DFT results

HfSiS<sub>4</sub> [No. 141] was studied in r2SCAN, where its calculated electronic band gap equals 2.04 eV. Ca<sub>2</sub>Pb<sub>3</sub>O<sub>8</sub> [No. 12] (under 5 GPa pressure) was studied in HISS (remark: doubtful: the k-points may have missed a band edge, or a crossing of bands), where its calculated electronic band gap equals 3.39 eV. Within BEEF-vdW, TaNb<sub>3</sub>Ni<sub>2</sub> [No. 42] (in the unit cell of TaW<sub>3</sub>Ni<sub>2</sub>) is found to have a calculated electronic band gap of 0.00 eV. CaInSn<sub>4</sub> [No. 12] was studied in HISS (remark: doubtful: it relaxed to a cell whose proportions differ from the given one's by over 8%), where its calculated electronic band gap equals 0.00 eV. Sc<sub>3</sub>As<sub>2</sub>S [No. 71] was studied in rSCAN, where its calculated electronic band gap equals 0.00 eV. Within HSE12, TaNbWMo<sub>3</sub> [No. 6] (in the unit cell of TaNbWRu<sub>3</sub>) is found to have a calculated electronic band gap of 0.00 eV. Within HSEsol, Cs<sub>2</sub>Bi<sub>2</sub>O<sub>5</sub> [No. 1] (-2.25% uniaxial strain parallel to [100]) is found to have a calculated electronic band gap of 2.41 eV. Within LDA, Pd<sub>5</sub>SiAs [No. 123] is found to have a calculated electronic band gap of 0.00 eV. Within LDA, Mg2HfO4 [C2/m] is found to have a calculated electronic band gap of 3.82 eV. CsK2Cl3 [P-3m1] was studied in LDA, where its calculated electronic band gap equals 4.55 eV. Within revPBE0, LiNbCoAl [No. 216] is found to have a calculated electronic band gap of 1.57 eV. Within CAM-B3LYP, B<sub>4</sub>P<sub>2</sub>AsSb [No. 156] is found to have a calculated electronic band gap of 3.77 eV. Within vdW-DF-cx, indium niobate [No. 12] is found to have a calculated electronic band gap of 3.47 eV. NbMo<sub>2</sub>AlC<sub>2</sub> [No. 194] was studied in HSE06, where its calculated electronic band gap equals 0.00 eV. Within GW (G0W0@r2SCAN), Cd<sub>3</sub>Zn<sub>3</sub>Se<sub>2</sub>Te<sub>4</sub> [No. 8] is found to have a calculated electronic band gap of 1.40 eV. Within r2SCAN+D3(BJ)-ATM, Cu3AsTe2Se2 [C2] is found to have a calculated electronic band gap of 0.00 eV. When CuGaO2 (delafossite) is measured, the optical gap is 3.6 eV (direct absorption edge). Within B1WC, 2H-copper gallium oxide [No. 194] is found to have a calculated electronic band gap of 2.32 eV. TaNbMoRh [No. 99] was studied in HSEsol, where its calculated electronic band gap equals 0.00 eV. Within HISS, cubic Cu4 Er1 Zn1 [F-43m, #216] is found to have a calculated electronic band gap of 0.00 eV. Within GLLB-SC, Zn<sub>3</sub>Ga<sub>2</sub>Se<sub>6</sub> [No. 146] is found to have a calculated electronic band gap of 2.30 eV. PbGe<sub>6</sub>Si [No. 156] was studied in HISS, where its calculated electronic band gap equals 0.00 eV. InGa<sub>5</sub>BAs<sub>7</sub> [No. 160] (-1.5% uniaxial strain parallel to [0001]) was studied in HISS, where its calculated electronic band gap equals 0.43 eV. Within DD-r2SCANH, Mg<sub>6</sub>Te<sub>5</sub>S [No. 6] is found to have a calculated electronic band gap of 3.61 eV. PtPd<sub>3</sub> [No. 166] was studied in LDA, where its calculated electronic band gap equals 0.00 eV. Within vdW-DF3-opt2, BaSrCa2Sb2O [I4mm] is found to have a calculated electronic band gap of 0.60 eV. Hf<sub>2</sub>Pt<sub>2</sub>AlSb [No. 122] was studied in HSE06, where its calculated electronic band gap equals 1.36 eV. BaAg2GaS4 [I-42m] was studied in HSE06, where its calculated electronic band gap equals 0.00 eV. Cd4SeS2Te [Pm] was studied in TM, where its calculated electronic band gap equals 0.66 eV. Within RS-DDH+SOC, lanthanum tantalate [No. 36] ((010) biaxial strain, ε<sub>∥</sub> = -3.6%, ε<sub>⊥</sub> = 0) is found to have a calculated electronic band gap of 5.36 eV. Within HSE06, BaSrAg<sub>4</sub>Ge<sub>2</sub>Si<sub>2</sub> [No. 38] ((001) biaxial strain, ε<sub>∥</sub> = +4.5%, ε<sub>⊥</sub> = 0) is found to have a calculated electronic band gap of 0.00 eV. NbRuO4 [Cmmm] was studied in mBEEF (remark: doubtful: a missing or small moment may come from starting with too little spin, or none), where its calculated electronic band gap equals 0.00 eV. Within PBEsol+DMFT, Cr<sub>2</sub>InGaO<sub>6</sub> [No. 6] is found to have a calculated electronic band gap of 1.61 eV.